## α-cristobalite SiO2(101) with 4.9 single silanols per nm², band of the O-H stretch of weakly hydrogen-bonded OH bonded to Si (one mode per cell) at the reacting site before the step O-HfCl3* + iPrOH → O-HfCl2(OiPr)* + HCl (earlier: HfCl4 binds at O-H and loses Cl as HCl), 1.6 nm² cell
rev-vdW-DF2 results
mean length of the stretching bonds: 0.974 Å